Task: estimate the rev-vdW-DF2 result for BiTeF (R-3m, rhombohedral).
Answer: theoretical Eg (direct) 0.99 eV

Task: estimate the HSE06 hybrid DFT result for BaAl4Te7 (Pmn21).
Answer: theoretical Eg (direct) 2.39 eV and theoretical Eg^SOC 2.18 eV

Q: What does HSE06 hybrid DFT give for Li4Sr3Si2N6 (C2/m, monoclinic)?
A: The theoretical Eg (direct) is 3.24 eV.

Q: What does HSE06 hybrid DFT give for CuAu-type CuGaTe2?
A: The theoretical Eg (direct) is 0.78 eV.
Experimentally, CuGaTe2 (chalcopyrite, I-42d) has a band gap of 1.23 eV.